formula  symmetry  case  theory  remark  result
monoclinic AlScCs₂Te₄  #5  (001) plane strained biaxially by +3%, remaining dimensions unchanged  DD-r2SCANH  -  calculated E_g (direct) 3.792 eV
tetragonal AlNi₂  #139  constrained to the Pt₂Al lattice  MACE-MPA-0 (machine-learned potential)  without LO-TO splitting  highest phonon wavenumber at q = 0 (without LO–TO splitting) 181 cm^-1
cubic Li₂O  #225  -  PBEsol  -  aggregate compressional wave velocity V_P 9.294 km s⁻¹; v_t (polycrystal) 5.873 km s⁻¹; Debye temperature from elastic constants 961.5 K
triclinic InAuPd₄  #2  -  MACE-MPA-0 (machine-learned potential)  -  atomic volume 16.5 Å³/atom
rhombohedral BaB₂HfO₆  #167  -  r2SCAN  -  directionally averaged hole effective mass (harmonic mean) 4.412 m0
orthorhombic VNbO₅  #31  (001) biaxial strain, ε = +2.4%  HSE06  -  calculated E_g (direct) 3.667 eV
trigonal AlHfZrC  #164  -  PBEsol  -  bulk resistivity at room temperature 16.8 μΩ-cm
Ra3SrO4  Cmmm  -  PBEsol  -  calculated E_g 1.64 eV
BeSiSb2  I-42d  -  GW (G₀W₀@r2SCAN)  -  calculated E_g (direct) 1.394 eV
monoclinic Co₃KCs₂Se₆  #12  (100) biaxial strain, ε = +1.2%  r2SCAN  -  strain energy per atom 1.813 meV/atom; mean in-plane stress (negative in compression) 1.029 GPa
rhombohedral Zr₃SeS₂  #155  -  r2SCAN  -  highest zone-center phonon frequency of the computed cell 317.3 cm^-1; energy relative to the composition-weighted average of ZrS and ZrSe in their P6̄m2 forms 19.93 meV/atom
tetragonal Zn₃Mg₄O₇  #139  -  AM05  -  directionally averaged hole effective mass (harmonic mean) 0.832 m0
FeAlH6  R-3  -  r2SCAN  -  E_f 0.17 eV atom⁻¹
cubic AlCoIrTi  #216  -  r2SCAN  -  DOS within ~0.2 eV of E_F 0.270 states/eV per atom; Fermi-surface average of v_F 4.583 10⁵ m/s; spin polarisation of the electronic states near the Fermi level 99.89 %; largest local spin magnetic moment μ_spin 1.292 Bohr magnetons
rhombohedral Al₃CuWNb  #160  -  LDA  -  DOS within ~0.2 eV of E_F 0.278 states/eV per atom
MgSc2CSb  P4/mmm  -  r2SCAN  -  ρ_0 × λ (∥ c) 18.18 10⁻¹⁶ Ω m²
monoclinic Au₂Rb₂Cs₂HCl  #10  -  HSE06  -  atomic volume 41.9 Å³/atom
trigonal Pb₃GeSn₂  #156  -  HSE03  -  calculated E_g 0.00 eV
tetragonal AlWNbTi  #139  -  HSE06  -  DOS within ~0.4 eV of E_F 0.416 states/eV per atom; modulus of rigidity (Hill average) 59.37 GPa; E_Hill 160.1 GPa; highest zone-center phonon frequency of the computed cell 344.2 cm^-1; energy relative to the composition-weighted average of Ti₂WAl and Nb₂WAl in their P4/mmm forms -24.99 meV/atom; isotropic Poisson ratio (VRH) 0.348
tetragonal TiPbSe₃  #99  -  HSE06  -  calculated E_g (direct) 0.782 eV
V6N  P-31m  -  PBEsol+SOC  -  calculated E_g 0.00 eV
TaO  R-3m  -  vdW-DF3-opt1  without LO-TO splitting  highest phonon wavenumber at q = 0 (without LO–TO splitting) 331 cm^-1
monoclinic CdAg₂GeSeTe₃  #8  +2% strain along [100], no Poisson relaxation  r2SCAN  without LO-TO splitting  highest phonon wavenumber at q = 0 (without LO–TO splitting) 232 cm^-1
Ca2Ga3Al  Cm  -  MACE-MPA-0 (machine-learned potential)  -  bulk modulus K 46 GPa